DFT results

Formula & Theory & Remark & Dissociation energy at 0 K [eV] \\
\hline
the gas-phase dissociation Si(O)MeF⁺ → SiMeF⁺ + O & ωB97M-V//ωB97X-D3(BJ) & not checked against measurements & 4.51 \\
dissociation of gaseous Rh(OH)$_2$⁻ into Rh(OH)⁻ and OH & ωB97M-V//ωB97X-D3(BJ) & not checked against measurements; a ground state's spin is unsure; spin-contaminated & 4.23 \\
anion dissociation (Ru(O)H⁻ → RuO⁻ + H, gas phase) & ωB97M-V//ωB97X-D3(BJ) & not checked against measurements; a ground state's spin is unsure & 2.85 \\
TiF$_3$(NH$_3$)⁺ → TiF$_2$(NH$_3$)⁺ + F (gas phase) & ωB97M-V//ωB97X-D3(BJ) & not checked against measurements & 5.23 \\